Computed values

formula; symmetry; case; lab value; method; result
Zn4CuMn3; Im-3m, cubic; -3% biaxial strain in the (111) plane; -; revPBE; net magnetic moment μ 0.00 μ_B/atom
cesium tetrachlorochromate(II); I4/mmm, tetragonal; +2% biaxial strain in the (001) plane; unstrained Cs2CrCl4 (tetragonal, I4/mmm): a = 5.215, c = 16.46 Å; DFT (PBEsol); "a-axis lattice constant 5.134 Å; c lattice constant 16.29 Å; theoretical density 3.554 g/cc; mean NN distance 2.739 Å; d_min(Cr–first shell) 2.383 Å; distance from chromium to the furthest atom in its first coordination sphere 2.567 Å"
ordered AgGa1.5Al1.5; P-4m2, tetragonal; -; -; DFT (PBEsol); "a-axis lattice constant 4.004 Å; c lattice constant 8.409 Å; theoretical density 6.230 g/cc; mean NN distance 2.831 Å"
WTa; P2/m, monoclinic; -0.5% uniaxial strain along [100]; -; EAM (force field); "energy difference ΔE with respect to the unstrained lattice 0.412 meV atom⁻¹; σ (uniaxial, tension positive) -1.564 GPa"
In3P2As; P3m1, trigonal; P3m1 order with 33% unlike pairs; -; MACE-MPA-0+D3(BJ) (machine-learned potential); enthalpy of formation -0.18 eV atom⁻¹
B2 ZnEr; -; -2% uniaxial strain along [110]; -; DFT (PBE); "DOS within ~0.2 eV of E_F 7.931 states/eV per atom; Fermi velocity averaged over the Fermi surface 0.465 10⁵ m/s; DOS spin polarization near E_F -92.31 %; largest local spin magnetic moment μ_spin 2.407 Bohr magnetons"
Ni4CoSi10; R-3m, rhombohedral; -1.5% uniaxial strain along [0001]; -; MACE-MPA-0 (machine-learned potential); "energy difference ΔE with respect to the unstrained lattice 1.795 meV atom⁻¹; σ (uniaxial, tension positive) -2.951 GPa"
2H-tungsten diselenide; P63/mmc, hexagonal; -1% biaxial strain in the (0001) plane; -; GFN1-xTB (tight binding); "energy difference ΔE with respect to the unstrained lattice 2.411 meV atom⁻¹; average in-plane stress (tensile positive) -2.103 GPa"